At the r2SCAN level, ZB Ga0.75Sc0.25N containing 8.33% lanthanum (cation basis) (fully relaxed, single Ga32Sc12La4N48 SQS) (remark: not checked against measurements) shows an energy difference from the wurtzite phase, E − E_wurtzite of 60.1 meV per formula unit. According to HSE06 on r²SCAN+rVV10 geometries, sphalerite-type ZnO with Li and Ga occupying 4.17% and 4.17% of the cation sublattice, respectively (fully relaxed, single Zn44Li2Ga2O48 SQS) (remark: not checked against measurements) has an energy difference from the wurtzite phase, E − E_wurtzite of 30.9 meV per formula unit.